ZrCuGa (11-20) surface in P-6m2, d_slab = 8.3 Å; DFT-LDA (remark: doubtful: the cells may differ in a second way, such as a distortion that only some of them made, so their differences needn't come from the stated change); density of states within about 0.2 eV of the Fermi level 0.858 states/eV per atom
CaPtGe (001) surface in P2₁/c, d_slab = 7.0 Å; r2SCAN+SOC; density of states within about 0.2 eV of the Fermi level 0.596 states/eV per atom